Calculated properties

Crystal, Case, Theory, Calculated lowest direct bandgap [eV]
trigonal potassium hexahydridosilicate, "(11-20) facet, 10.6 Å film", PBEsol, 1.429